According to PBE0-D3(BJ) on r2SCAN+rVV10 geometries, one triplet O2 molecule in a-GeS2 (closest guest–host pair O···S at 2.88 Å, in one cell's bottleneck centred 2.42 Å from the nearest atom of the glass without the guest) (remark: not checked against measurements; a learned potential made the glass; the search can miss sites where the gas takes an electron or reacts; one of the path's saddles is unconfirmed, so the barrier may be too low) has an overall permeation barrier along the optimal minimum-energy path (MEP) through the glass, referenced to the isolated gas species of 0.48 eV and an energy barrier for diffusion along the easiest path through the glass (highest point minus lowest-energy site) of 0.62 eV.